crystal & space group & system & method & remark & result & lab value \\
\hline
trigonal BaPbSO6 & P312 & keeping the RaPbSO6 lattice & PET-MAD-S 1.6 (machine-learned potential) & without LO-TO splitting & highest phonon wavenumber at q = 0 (without LO–TO splitting) 688 1/cm & - \\
orthorhombic SrCa2SiCl2 & Immm & - & PET-OMat-S (machine-learned potential) & - & V/N 28.6 Å3/atom & - \\
orthorhombic RuGa2 & Fddd & pressurized to 3 GPa & HSE06 & - & calculated minimum direct band gap 1.560 eV & - \\
Sr4GeS5 & I4 & at 2 GPa & LDA & - & calculated minimum direct band gap 2.284 eV & - \\
Gd3ScO & Pm-3m & -1.2% biaxial strain in the (001) plane & r²SCAN & not the ground state; without LO-TO splitting & highest phonon wavenumber at q = 0 (without LO–TO splitting) 284 1/cm & - \\
rhombohedral Ga5B3Sb8 & R3m & - & r²SCAN & - & V/N 24.7 Å3/atom & - \\
monoclinic barium triselenide & C2/m & - & PBEsol & - & formation energy per atom -1.02 eV per atom & - \\
wurtzite aluminium antimonide & - & - & AFQMC & - & cohesive energy 3.488 eV per atom & AlSb (zincblende, F-43m): cohesive energy = 694 kJ/mol (298 K, atomization enthalpy from thermochemical data) \\
rhombohedral ordered ZnSe0.6Te0.4 & R3m & - & r²SCAN & without LO-TO splitting & highest phonon wavenumber at q = 0 (without LO–TO splitting) 236 1/cm & - \\
monoclinic Sr2Sc3InO8 & Cm & +0.75% (100) biaxial strain & PBEsol & - & V/N 12.7 Å3/atom & - \\
Ca2Ag3Au & R-3m & - & PET-OMat-S (machine-learned potential) & - & formation energy per atom -0.35 eV per atom & - \\
monoclinic Cs2ThPbSeS3 & Pm & - & PBEsol+SOC & - & calculated minimum direct band gap 1.985 eV & - \\